Relaxed structures from a DFT study of these cases:
- an O vacancy with added H near the interface of amorphous HfO2 on amorphous Al2O3
- an O vacancy near the interface of amorphous HfO2 on amorphous Al2O3

They can include metastable forms and reference structures, such as a clean host or a free molecule. Learned potentials proposed many of the starting structures, and made any amorphous part.

A periodic cell (Al52HHf40O157, charge -1), relaxed in r2SCAN:
250
Lattice="11 0 0 0 11 0 0 0 23.3476" pbc="T T T"
Al 7.774 5.746 0.036
Al 3.297 7.204 0.056
O 0.766 4.546 0.158
Hf 0.038 6.577 0.289
Hf 4.723 2.322 0.439
Hf 1.188 9.537 0.353
O 2.419 0.19 0.534
O 9.685 3.088 0.51
O 3.76 5.503 0.543
O 7.061 7.264 0.655
Hf 8.177 1.841 0.811
Hf 4.479 10.034 1.018
Hf 8.02 8.965 1.119
O 1.726 7.64 1.192
O 9.981 8.207 1.17
O 4.404 7.877 1.366
O 8.591 10.968 1.428
O 7.471 4.995 1.633
O 1.008 1.976 1.684
O 5.054 3.8 1.928
Hf 5.347 5.885 1.896
O 6.276 9.861 1.853
O 4.373 1.182 2.005
O 10.179 5.64 2.029
Hf 0.051 3.783 2.174
O 0.805 9.902 2.333
O 6.987 1.748 2.504
O 3.374 9.962 2.689
Hf 2.341 0.779 2.802
O 1.621 4.437 3.066
Hf 2.855 8.025 3.156
Hf 10.598 8.416 3.159
O 8.397 9.05 3.198
O 3.85 6.299 3.324
Hf 8.408 5.25 3.393
Hf 7.325 10.925 3.426
O 9.527 3.45 3.529
Hf 5.266 2.655 3.611
O 6.571 6.468 3.554
O 1.106 7.264 3.748
O 3.478 1.862 4.159
O 9.384 6.965 4.191
O 9.006 0.595 4.362
O 7.092 3.936 4.372
O 1.25 0.857 4.46
O 4.522 4.251 4.601
Hf 2.61 5.104 4.641
Hf 7.461 7.95 4.822
O 6.395 9.751 4.844
O 6.452 1.49 4.932
O 3.214 8.509 5.044
O 10.709 9.18 4.998
Hf 8.407 2.473 5.094
Hf 10.742 0.131 5.48
O 1.909 3.469 5.59
Hf 5.694 5.535 5.709
O 7.721 6.025 5.799
O 4.208 0.191 5.958
O 9.989 4.96 6.025
Hf 10.518 7.121 6.031
O 5.764 7.575 5.954
O 1.281 5.987 6.053
Hf 2.675 1.598 6.232
O 10.236 2.048 6.231
Hf 4.607 9.218 6.207
O 8.603 8.533 6.33
O 3.776 5.914 6.417
O 1.381 10.998 6.818
Hf 5.72 1.169 6.934
O 4.407 2.773 6.948
O 8.019 3.14 6.947
O 7.785 0.773 6.963
Hf 0.585 4.091 7.003
O 0.926 8.174 7.282
O 9.9 10.564 7.419
Hf 8.404 5.046 7.477
O 6.224 4.939 7.574
Hf 2.542 6.931 7.663
Hf 7.913 9.851 7.657
O 1.566 2.472 7.817
O 9.738 6.729 7.83
O 5.86 10.227 7.781
O 3.701 8.657 8.012
Hf 9.278 1.678 8.102
Hf 0.612 9.878 8.291
O 3.496 0.779 8.369
O 10.055 3.737 8.432
O 1.51 5.293 8.421
Hf 4.957 3.82 8.727
O 6.01 2.048 8.774
O 7.912 8.559 9.171
O 4.134 5.806 9.281
O 10.915 0.956 9.359
O 8.359 5.419 9.524
Hf 2.061 1.664 9.612
Hf 4.165 10.328 9.63
O 3.223 3.442 9.769
Hf 9.371 7.223 9.78
O 1.922 10.305 9.775
O 8.503 2.409 9.914
O 2.244 7.269 9.936
O 10.881 8.653 9.883
Hf 2.218 5.146 10.281
O 0.823 3.696 10.549
Hf 9.636 4.068 10.493
O 5.889 10.905 10.533
Hf 6.73 1.731 10.624
O 5.925 3.757 10.616
Hf 4.395 7.237 10.685
O 3.579 0.969 10.94
Hf 7.293 9.462 10.923
O 10.55 5.983 10.988
Hf 10.098 0.647 11.228
O 3.552 8.986 11.203
Hf 1.44 8.866 11.285
O 8.335 7.705 11.463
O 1.192 1.349 11.618
O 8.088 0.555 11.848
O 10.077 2.582 11.959
O 3.291 6.005 11.978
Al 6.582 4.326 12.143
O 8.328 4.454 12.097
Al 0.809 3.045 12.211
O 6.011 6.305 12.164
O 10.901 10.032 12.158
Al 2.785 1.099 12.533
O 6.493 2.389 12.685
Al 10.768 6.22 12.739
O 1.135 7.393 12.811
H 5.4 6.141 12.948
Al 7.537 7.308 12.988
O 7.014 9.097 12.981
O 0.598 4.676 13.087
O 2.118 10.441 13.22
O 2.284 2.859 13.254
Al 8.21 1.46 13.409
O 4.287 0.659 13.521
O 9.142 6.354 13.596
Al 2.753 6.671 13.576
O 9.834 0.731 13.753
O 6.674 4.61 13.941
Al 0.358 10.69 13.882
Al 8.46 4.614 14.013
O 3.57 8.229 13.986
Al 5.608 1.644 14.062
Al 3.621 10.057 14.206
O 8.754 2.888 14.351
O 4.501 5.918 14.368
O 6.999 0.59 14.472
Al 1.583 4.068 14.615
Al 6.899 9.809 14.591
O 6.802 7.287 14.733
O 0.904 1.223 14.906
Al 10.299 2.134 14.987
O 2.047 5.824 15.022
Al 4.952 7.607 14.997
Al 5.433 4.638 15.157
O 5.247 9.523 15.228
O 10.867 9.665 15.244
O 5.236 2.818 15.376
O 10.928 3.822 15.4
O 8.243 9.236 15.608
O 3.172 10.871 15.735
O 8.493 5.227 15.826
O 2.491 3.218 15.94
Al 8.243 7.357 15.891
Al 2.264 1.381 16
O 10.012 7.115 16.227
O 9.707 1.234 16.377
Al 10.301 5.211 16.45
Al 9.364 10.437 16.367
Al 0.094 8.479 16.525
O 4.334 7.337 16.635
Al 2.338 6.285 16.777
O 5.89 4.924 16.883
Al 4.372 10.344 16.995
Al 5.551 2.401 17.147
O 1.675 7.948 17.14
O 7.29 2.878 17.349
Al 7.675 4.693 17.334
O 0.787 5.548 17.344
O 5.371 0.726 17.4
O 7.382 7.202 17.474
O 8.037 0.006 17.605
Al 8.548 1.677 17.587
O 2.532 1.576 17.717
O 10.369 9.705 17.658
Al 2.588 3.412 17.75
Al 5.631 7.628 17.791
O 3.242 5.19 17.864
O 9.658 4.419 17.966
O 5.525 9.342 17.986
O 2.971 10.105 18.174
O 4.455 3.182 18.392
Al 4.94 4.992 18.459
Al 2.144 8.686 18.688
Al 6.838 10.318 18.662
O 1.22 3.567 18.93
Al 0.218 5.065 19.022
O 7.656 5.162 19.065
Al 2.706 0.542 19.236
O 9.171 2.083 19.15
O 5.336 6.605 19.16
Al 8.022 7.032 19.267
Al 10.715 10.4 19.259
O 0.876 0.673 19.534
O 9.736 6.963 19.526
O 7.633 8.922 19.48
Al 8.863 3.883 19.602
O 0.721 9.021 19.695
O 3.094 7.95 19.939
O 1.141 6.295 19.962
O 6.713 0.475 20.084
Al 1.021 2.342 20.2
O 2.776 2.026 20.272
O 5.371 4.47 20.265
Al 3.995 3.247 20.404
O 9.47 10.797 20.413
Al 8.284 1.305 20.536
Al 0.026 7.594 20.483
O 3.79 10.678 20.527
O 10.319 4.262 20.554
Al 2.711 6.351 20.801
O 7.866 3.081 20.855
Al 5.741 6.131 20.991
O 7.267 7.035 20.978
O 3.001 4.57 21.131
Al 7.256 8.771 21.194
Al 3.992 8.922 21.156
Al 5.296 0.34 21.263
O 5.091 2.277 21.419
O 5.672 9.421 21.523
Al 6.416 3.524 21.646
O 4.339 7.004 21.724
O 0.511 2.443 21.913
O 0.071 8.126 22.194
Al 9.527 10.641 22.171
O 8.465 1.032 22.301
Al 10.397 3.902 22.372
O 6.425 5.135 22.398
O 1.947 6.393 22.435
O 8.371 9.32 22.452
O 9.436 5.564 22.741
O 3.124 8.999 22.788
Al 2.521 4.609 22.918
O 0.073 10.986 22.895
O 5.169 0.415 23.044
O 2.855 2.841 23.229
Al 1.371 1.592 23.299
O 6.649 2.764 23.285

A periodic cell (Al52HHf40O157, net moment 1 μB), relaxed in r2SCAN:
250
Lattice="11 0 0 0 11 0 0 0 23.3476" pbc="T T T"
Al 3.313 7.195 0.04
O 0.776 4.542 0.133
Hf 0.047 6.58 0.24
Hf 1.225 9.54 0.349
Hf 4.731 2.31 0.439
O 2.451 0.195 0.537
O 9.701 3.085 0.498
O 3.765 5.495 0.547
O 7.062 7.296 0.61
Hf 8.197 1.844 0.816
Hf 4.52 10.022 1.028
Hf 8.036 8.971 1.141
O 1.721 7.634 1.192
O 9.977 8.197 1.165
O 4.415 7.866 1.362
O 7.486 5.016 1.54
O 8.576 10.972 1.482
O 1.027 1.965 1.68
O 5.082 3.789 1.944
Hf 5.369 5.873 1.863
O 4.421 1.174 2.017
O 10.216 5.652 1.996
O 6.277 9.838 1.972
Hf 0.108 3.792 2.129
O 0.832 9.879 2.333
O 7.066 1.768 2.593
O 3.394 9.96 2.679
Hf 2.38 0.782 2.791
O 1.664 4.427 3.06
Hf 2.89 8.012 3.134
Hf 10.661 8.349 3.13
O 8.435 9.045 3.217
Hf 8.441 5.26 3.266
O 3.906 6.298 3.342
O 9.567 3.474 3.466
O 6.634 6.489 3.492
Hf 7.385 10.93 3.474
Hf 5.305 2.666 3.638
O 1.166 7.202 3.753
O 3.503 1.875 4.154
O 9.414 6.921 4.164
O 7.127 3.979 4.306
O 9.038 0.621 4.412
O 1.293 0.858 4.465
O 4.54 4.255 4.633
Hf 2.618 5.129 4.636
Hf 7.515 7.904 4.782
O 6.502 1.532 5.039
Hf 8.448 2.551 5.01
O 3.217 8.541 5.012
O 10.761 9.163 4.953
O 6.722 9.834 5.172
Hf 10.788 0.094 5.46
O 1.924 3.482 5.592
Hf 5.682 5.565 5.721
O 7.701 6.045 5.836
O 4.221 0.193 5.939
O 5.765 7.625 5.871
O 9.998 4.947 6.028
Hf 10.521 7.102 6.033
O 1.3 5.982 6.076
Hf 2.665 1.595 6.197
O 10.264 2.061 6.204
Hf 4.56 9.219 6.246
O 8.731 8.409 6.282
O 3.789 5.953 6.46
O 1.361 10.99 6.839
O 8.042 3.125 6.886
Hf 5.669 1.194 7.021
O 4.36 2.783 6.96
Hf 0.608 4.1 7
O 0.9 8.179 7.301
O 7.704 0.772 7.392
Hf 7.823 9.77 7.378
O 9.827 10.576 7.383
Hf 8.396 5.036 7.472
O 6.213 4.93 7.568
Hf 2.51 6.939 7.708
O 1.548 2.441 7.815
O 9.752 6.689 7.844
O 5.781 10.177 7.812
Hf 9.368 1.736 8.038
O 3.663 8.671 8.005
Hf 0.555 9.885 8.329
O 3.548 0.759 8.358
O 10.04 3.732 8.429
O 1.534 5.265 8.43
Hf 4.891 3.876 8.727
O 5.909 2.134 8.849
O 8.118 8.886 9.117
O 4.139 5.828 9.346
O 10.876 0.894 9.361
O 8.325 5.447 9.513
Hf 2.093 1.641 9.6
Hf 4.216 10.307 9.59
O 1.951 10.3 9.748
O 3.187 3.432 9.793
Hf 9.382 7.262 9.767
O 8.463 2.309 9.874
O 10.912 8.646 9.908
O 2.196 7.249 9.968
H 5.807 8.524 10.15
Hf 2.173 5.153 10.322
O 6.044 10.943 10.393
O 0.782 3.702 10.529
Hf 9.598 4.065 10.495
Hf 6.663 1.875 10.702
O 5.845 3.84 10.676
Hf 4.468 7.143 10.83
O 3.642 0.928 10.93
O 10.514 5.977 10.965
Hf 7.499 9.666 11.004
O 3.644 8.96 11.165
Hf 10.173 0.637 11.307
Hf 1.499 8.842 11.3
O 8.397 7.835 11.437
O 1.235 1.357 11.581
O 8.121 0.527 11.817
O 10.078 2.601 11.944
O 6.127 6.493 11.93
O 8.263 4.431 12.033
Al 6.52 4.729 12.03
O 3.272 5.948 12.003
Al 0.811 3.054 12.195
O 10.939 10.005 12.185
Al 2.817 1.086 12.529
O 6.514 2.237 12.733
Al 10.755 6.222 12.727
O 1.14 7.376 12.788
Al 7.488 7.349 12.917
O 6.991 9.153 12.952
O 0.6 4.678 13.057
O 2.27 2.843 13.246
O 2.134 10.424 13.195
Al 8.159 1.44 13.417
O 4.283 0.634 13.542
O 9.094 6.338 13.526
Al 2.778 6.615 13.622
O 9.843 0.738 13.691
O 6.603 4.662 13.837
Al 0.374 10.67 13.906
Al 8.388 4.595 13.96
O 3.571 8.207 13.957
Al 5.613 1.592 14.111
Al 3.615 10.032 14.217
O 8.724 2.882 14.324
O 7.02 0.539 14.529
O 4.385 5.888 14.477
Al 1.564 4.049 14.613
Al 6.879 9.763 14.619
O 6.779 7.32 14.685
O 0.885 1.202 14.908
Al 10.275 2.123 14.964
O 1.951 5.816 15.029
Al 4.932 7.562 14.993
Al 5.405 4.631 15.112
O 5.221 9.514 15.237
O 10.848 9.645 15.24
O 5.241 2.822 15.356
O 10.907 3.8 15.375
O 8.238 9.199 15.609
O 3.128 10.829 15.737
O 8.449 5.221 15.782
O 2.472 3.199 15.936
Al 8.225 7.319 15.861
Al 2.25 1.355 16.005
O 9.999 7.085 16.19
O 9.656 1.208 16.336
Al 10.274 5.186 16.422
Al 9.339 10.41 16.369
Al 0.073 8.451 16.515
O 4.348 7.383 16.656
Al 2.28 6.255 16.774
O 5.879 4.907 16.86
Al 4.381 10.318 16.978
Al 5.53 2.414 17.126
O 1.656 7.927 17.133
O 5.319 0.746 17.322
Al 7.664 4.676 17.318
O 0.742 5.526 17.349
O 7.271 2.863 17.35
O 7.388 7.186 17.467
Al 8.521 1.655 17.575
O 8.033 10.975 17.625
O 2.503 1.562 17.72
Al 2.569 3.398 17.746
O 10.355 9.682 17.652
Al 5.646 7.641 17.797
O 9.609 4.385 17.924
O 3.219 5.191 17.852
O 5.556 9.358 18.012
O 2.99 10.086 18.178
O 4.429 3.182 18.383
Al 4.925 4.995 18.429
Al 2.155 8.668 18.669
Al 6.891 10.26 18.715
O 1.204 3.561 18.931
Al 0.188 5.06 19.024
O 9.157 2.057 19.139
O 7.645 5.143 19.062
Al 2.715 0.524 19.23
O 5.349 6.599 19.16
Al 10.721 10.384 19.245
Al 8.031 6.988 19.268
O 0.882 0.649 19.542
O 9.753 6.904 19.508
O 7.66 8.863 19.523
Al 8.843 3.851 19.579
O 0.723 9.001 19.672
O 3.094 7.936 19.936
O 1.143 6.271 19.965
O 6.73 0.446 20.103
Al 1.029 2.324 20.187
O 5.377 4.447 20.245
O 2.782 2.011 20.268
Al 4.003 3.232 20.383
O 9.478 10.776 20.408
Al 8.297 1.287 20.544
O 10.295 4.242 20.534
Al 0.032 7.579 20.459
O 3.803 10.664 20.538
Al 2.715 6.338 20.787
O 7.868 3.058 20.863
Al 5.734 6.106 20.971
O 7.292 6.981 21.021
O 3.014 4.56 21.126
Al 4.001 8.908 21.148
Al 7.268 8.723 21.238
Al 5.309 0.318 21.27
O 5.088 2.261 21.43
O 5.684 9.393 21.536
Al 6.412 3.503 21.642
O 4.345 6.992 21.72
O 0.52 2.437 21.903
O 0.07 8.131 22.172
Al 9.558 10.622 22.16
O 8.502 1.019 22.318
Al 10.396 3.89 22.345
O 6.384 5.11 22.397
O 1.958 6.392 22.429
O 8.383 9.323 22.476
O 9.446 5.567 22.71
O 3.14 8.992 22.792
Al 2.534 4.6 22.903
O 0.096 10.981 22.901
O 5.216 0.397 23.061
O 2.863 2.836 23.237
Al 1.383 1.584 23.285
O 6.658 2.743 23.299
Al 7.763 5.793 23.282

A periodic cell (Al52HHf40O157, charge +1), relaxed in r2SCAN:
250
Lattice="11 0 0 0 11 0 0 0 23.3476" pbc="T T T"
Al 3.302 7.198 0.039
O 0.77 4.544 0.136
Hf 0.042 6.583 0.225
Hf 4.731 2.317 0.432
Hf 1.218 9.538 0.358
O 9.7 3.089 0.505
O 2.449 0.194 0.557
O 3.757 5.502 0.553
O 7.048 7.301 0.608
Hf 8.2 1.844 0.813
Hf 4.513 10.024 1.022
Hf 8.034 8.971 1.142
O 1.715 7.63 1.193
O 9.984 8.212 1.162
O 4.405 7.878 1.358
O 7.487 5.032 1.532
O 8.566 10.973 1.495
O 1.019 1.967 1.688
O 5.088 3.805 1.934
Hf 5.37 5.888 1.851
O 4.428 1.199 2.026
O 10.223 5.681 2.008
O 6.273 9.842 1.965
Hf 0.107 3.801 2.123
O 0.856 9.851 2.359
O 7.09 1.79 2.614
O 3.419 9.979 2.698
Hf 2.387 0.791 2.792
O 1.668 4.419 3.058
Hf 2.888 8.035 3.128
Hf 10.67 8.304 3.124
O 8.427 9.043 3.221
Hf 8.435 5.279 3.253
O 3.91 6.324 3.344
O 9.564 3.499 3.471
O 6.635 6.503 3.496
Hf 7.375 10.931 3.457
Hf 5.293 2.688 3.625
O 1.188 7.173 3.755
O 3.496 1.891 4.16
O 9.409 6.931 4.187
O 7.117 4.006 4.308
O 9.024 0.617 4.416
O 1.293 0.868 4.47
O 4.527 4.275 4.618
Hf 2.606 5.169 4.614
Hf 7.507 7.922 4.788
O 6.487 1.558 5.043
Hf 8.434 2.56 4.978
O 3.201 8.546 5.024
O 10.764 9.146 4.951
O 6.689 9.85 5.167
Hf 10.776 0.086 5.435
O 1.925 3.514 5.6
Hf 5.682 5.572 5.705
O 4.203 0.212 5.943
O 7.696 6.071 5.855
O 5.748 7.629 5.859
O 10.005 5.007 6.068
O 1.303 6.021 6.083
Hf 10.51 7.134 6.055
Hf 2.64 1.614 6.179
O 10.259 2.081 6.169
Hf 4.566 9.236 6.218
O 8.703 8.447 6.306
O 3.794 5.951 6.472
O 1.349 0.003 6.836
O 8.056 3.154 6.865
Hf 5.658 1.219 6.985
O 4.349 2.807 6.953
Hf 0.614 4.136 6.994
O 0.894 8.196 7.322
O 7.701 0.803 7.403
Hf 7.821 9.813 7.406
O 9.825 10.607 7.358
Hf 8.39 5.066 7.48
O 6.216 4.943 7.57
Hf 2.521 6.958 7.693
O 1.496 2.445 7.822
O 5.776 10.199 7.816
O 9.71 6.758 7.874
Hf 9.377 1.783 7.991
O 3.667 8.701 8
O 3.518 0.803 8.347
Hf 0.551 9.907 8.32
O 10.041 3.76 8.428
O 1.529 5.297 8.432
Hf 4.887 3.894 8.703
O 5.893 2.143 8.823
O 8.218 9.106 9.236
O 10.782 0.842 9.388
O 4.141 5.843 9.352
O 8.33 5.474 9.534
Hf 4.173 10.335 9.542
Hf 2.106 1.693 9.599
O 1.945 10.329 9.747
O 3.183 3.462 9.78
Hf 9.404 7.294 9.804
O 8.46 2.338 9.858
O 10.918 8.675 9.933
O 2.203 7.268 9.979
H 5.859 8.469 10.175
Hf 2.162 5.177 10.319
O 5.981 10.937 10.407
O 0.782 3.708 10.531
Hf 9.592 4.082 10.486
Hf 6.667 1.867 10.646
O 5.843 3.813 10.68
Hf 4.456 7.135 10.848
O 3.636 0.967 10.918
O 10.527 6 10.97
O 3.673 8.978 11.139
Hf 7.329 9.588 11.056
Hf 1.527 8.851 11.305
Hf 10.283 0.69 11.35
O 8.37 7.838 11.46
O 8.226 0.371 11.647
O 1.256 1.385 11.59
O 6.126 6.473 11.932
O 10.099 2.613 11.965
O 8.272 4.421 12.027
Al 6.53 4.721 12.009
O 3.267 5.948 12.004
Al 0.835 3.095 12.211
O 10.973 10.014 12.183
Al 2.849 1.097 12.536
O 6.602 2.13 12.687
Al 10.762 6.235 12.742
O 1.146 7.39 12.794
Al 7.482 7.296 12.946
O 6.888 9.098 12.97
O 0.622 4.699 13.06
O 2.158 10.429 13.186
O 2.287 2.849 13.257
Al 8.196 1.388 13.377
O 4.318 0.62 13.528
O 9.091 6.32 13.523
Al 2.78 6.609 13.631
O 9.867 0.72 13.658
O 6.601 4.617 13.812
O 3.586 8.197 13.944
Al 0.404 10.649 13.925
Al 8.389 4.56 13.961
Al 5.662 1.561 14.097
Al 3.633 10.024 14.217
O 8.727 2.843 14.304
O 7.062 0.485 14.491
O 4.391 5.872 14.467
Al 1.578 4.049 14.634
Al 6.869 9.725 14.645
O 6.779 7.285 14.7
O 0.887 1.189 14.909
Al 10.278 2.11 14.967
O 1.96 5.815 15.039
Al 4.929 7.539 15.002
Al 5.409 4.61 15.101
O 10.853 9.621 15.237
O 5.267 2.798 15.325
O 5.216 9.495 15.255
O 10.908 3.789 15.362
O 8.246 9.168 15.6
O 3.128 10.822 15.727
O 8.448 5.195 15.773
O 2.482 3.19 15.943
Al 8.226 7.29 15.875
Al 2.253 1.346 16.012
O 10.001 7.063 16.189
O 9.644 1.182 16.321
Al 10.278 5.17 16.424
Al 9.332 10.385 16.376
Al 0.074 8.431 16.521
O 4.345 7.359 16.661
Al 2.289 6.246 16.79
O 5.878 4.879 16.85
Al 4.376 10.313 16.982
Al 5.532 2.408 17.113
O 1.658 7.916 17.138
O 5.322 0.739 17.286
O 7.276 2.843 17.337
Al 7.666 4.652 17.315
O 0.746 5.51 17.348
O 7.383 7.172 17.47
Al 8.517 1.631 17.572
O 8.029 10.95 17.622
O 2.502 1.551 17.725
O 10.355 9.666 17.652
Al 2.575 3.387 17.758
Al 5.641 7.634 17.805
O 9.607 4.369 17.919
O 3.223 5.179 17.868
O 5.551 9.351 18.016
O 2.986 10.082 18.175
O 4.435 3.166 18.379
Al 4.933 4.98 18.432
Al 2.155 8.662 18.671
Al 6.894 10.239 18.726
O 1.203 3.55 18.934
Al 0.188 5.05 19.026
O 9.151 2.041 19.134
O 7.641 5.124 19.057
Al 2.712 0.516 19.236
O 5.356 6.587 19.165
Al 10.722 10.375 19.245
Al 8.024 6.967 19.276
O 0.88 0.642 19.547
O 9.748 6.89 19.504
O 7.649 8.839 19.534
Al 8.844 3.835 19.577
O 0.723 8.992 19.671
O 3.097 7.929 19.933
O 1.14 6.265 19.962
O 6.728 0.434 20.103
Al 1.027 2.317 20.193
O 5.376 4.437 20.245
O 2.781 2.005 20.271
Al 4 3.226 20.39
O 9.474 10.763 20.406
Al 8.296 1.276 20.546
O 10.293 4.233 20.532
Al 0.026 7.571 20.453
O 3.803 10.658 20.537
Al 2.711 6.333 20.784
O 7.871 3.048 20.866
Al 5.722 6.096 20.977
O 7.292 6.961 21.041
O 3.014 4.557 21.132
Al 3.997 8.903 21.15
Al 5.308 0.312 21.272
Al 7.261 8.707 21.251
O 5.088 2.256 21.434
O 5.68 9.387 21.548
Al 6.413 3.495 21.641
O 4.338 6.991 21.724
O 0.516 2.433 21.909
O 0.059 8.129 22.165
Al 9.561 10.61 22.156
O 8.508 1.01 22.32
Al 10.392 3.886 22.343
O 6.364 5.1 22.405
O 1.95 6.391 22.427
O 8.381 9.318 22.48
O 9.441 5.565 22.709
O 3.126 8.994 22.791
Al 2.531 4.601 22.907
O 0.092 10.978 22.911
O 5.207 0.4 23.063
O 2.858 2.836 23.242
Al 1.379 1.584 23.293
O 6.662 2.738 23.3
Al 7.753 5.802 23.263
